Simulation summary

Crystal	System	Theory	Remark	¹⁷O NMR quadrupolar coupling parameter C_Q [MHz]
underdense amorphous InGaZnO4 of density 5.24 g/cm³	O atom (bonded to 2 In and 1 Ga at 1.91 to 2.11 Å), defect-free, quenched sample 7	r²SCAN with semicore states	such values missed their lab check; a learned potential made the glass	5.71